| formula | case | method | remark | molecular adsorption energy, E(surface + molecule) − E(surface) − E(molecule) [eV] |
|---|---|---|---|---|
| bare Cu(111) | methoxo(methyl)bis(methylcyclopentadienyl)hafnium adsorbed on a full inhibitor layer of aniline (bound by aniline → C6H6N* + ½ H2; 5.4 per nm²), 1.48 nm² cell | r2SCAN+rVV10 | not checked against measurements | -0.61 |
| amorphous SiO2 with 4.1×10¹⁴ OH/cm² | tricarbonyl(trimethylenemethane)ruthenium adsorbed on a full inhibitor layer of trimethoxy(propyl)silane (bound by Si(nPr)(OMe)3 + H* → SiC5H13O2* + CH4O; 2.8 per nm²), 1.45 nm² periodic slab model | optB88-vdW//r2SCAN+rVV10 | not checked against measurements; one patch of a glass that a learned potential made; the slab has a lower form | -0.62 |
| amorphous TiO2 with 4.1×10¹⁴ OH/cm² | bis(ethylcyclopentadienyl)ruthenium adsorbed on a full inhibitor layer of acetic acid (bound by AcOH + OH* → C2H3O2* + H2O; 4.1 per nm²), less one molecule per cell,, 1.46 nm² periodic slab model | rev-vdW-DF2//r2SCAN+rVV10 | not checked against measurements; one patch of a glass that a learned potential made | -1.01 |
| bare (0001) face of ruthenium | (2,4-dimethylpentadienyl)(ethylcyclopentadienyl)ruthenium adsorbed on a full inhibitor layer of acetic acid (bound by AcOH → C2H3O2* + ½ H2; 7.6 per nm²), 1.57 nm² periodic slab model | rev-vdW-DF2//r2SCAN+rVV10 | not checked against measurements | -0.41 |
| amorphous Al2O3 with 7.2×10¹⁴ OH/cm² | tetrakis(dimethylamido)titanium adsorbed, 1.11 nm² periodic slab model | r2SCAN+rVV10 | not checked against measurements; one patch of a glass that a learned potential made; the slab has a lower form | -1.61 |
| bare (110) face of molybdenum | H2 adsorbed, 1.12 nm² periodic slab model | rev-vdW-DF2//r2SCAN+rVV10 | this method missed its lab check on desorption | -0.40 |
| TiN(111), with a full layer of O in the places of the next N, and H on one O in three | tricarbonyl(trimethylenemethane)ruthenium adsorbed, 0.93 nm² cell | RPBE//r2SCAN+rVV10 | not checked against measurements | 0.24 |
| bare (110) face of tungsten | bis(cyclopentadienyl)ruthenium adsorbed, 1.13 nm² periodic slab model | optB88-vdW//r2SCAN+rVV10 | not checked against measurements; crowded by its periodic images; the adsorbed molecule has a nearly broken bond | -2.67 |
| a-Si3N4 slab terminated by NH2 (4.3 nm⁻²) and NH (4.3 nm⁻²) | BCl3 adsorbed, 1.16 nm² periodic slab model | r2SCAN+rVV10 | not checked against measurements; includes a surface proton's move; one patch of a glass that a learned potential made; the slab has a lower form | -1.83 |
| amorphous HfO2 with 6.7 OH per nm² | dichlorobis(cyclopentadienyl)hafnium adsorbed on a full inhibitor layer of acetylacetone (enol) (bound by Hacac + OH* → C5H7O2* + H2O; 3.3 per nm²), less one molecule per cell,, 1.19 nm² cell | optB88-vdW//r2SCAN+rVV10 | not checked against measurements; one patch of a glass that a learned potential made | -0.85 |
| amorphous Ta2O5 with 4.7 OH per nm² | acetic acid adsorbed, 1.27 nm² cell | ωB97M-V//r2SCAN+rVV10 | not checked against measurements; one patch of a glass that a learned potential made; the slab has a lower form | -1.53 |
| native oxide of tungsten, modeled as amorphous WO3 with 4.1 OH per nm² | MoO2Cl2 adsorbed on a full inhibitor layer of (dimethylamino)trimethylsilane (bound by SiMe3(NMe2) + H* → SiC3H9* + C2H7N; 2.7 per nm²), less one molecule per cell,, 1.46 nm² periodic slab model | rev-vdW-DF2//r2SCAN+rVV10 | not checked against measurements; one patch of a glass that a learned potential made | -0.60 |
| Cu2O(100) model of the Cu native oxide, with 5.6 bridging OH sites per nm² | MoCl5 adsorbed on a full inhibitor layer of butanethiol (bound by BuSH + OH* → C4H9S* + H2O; 5.6 per nm²), 1.43 nm² periodic slab model | rev-vdW-DF2//r2SCAN+rVV10 | not checked against measurements; the adsorbed precursor is ionized, so this holds only at about one per cell | -0.76 |